Simulation summary

According to GGA-PBEsol, the band of the rock of CH3 bonded to C (the highest in wavenumber of 3 such; one mode per cell) at the reacting site after the step O-HfCl3* + iPrOH → O-HfCl2(OiPr)* + HCl (earlier: HfCl4 binds at O-H and loses Cl as HCl) on OH-terminated α-cristobalite SiO2(101) with 4.9 single Si-OH groups per nm² (in-plane cell area of 1.6 nm²) (remark: not checked against measurements; another conformer than in r2SCAN+rVV10; the product may have lower forms) has an infrared intensity (per cell, field normal to the surface) of 9.6 km/mol.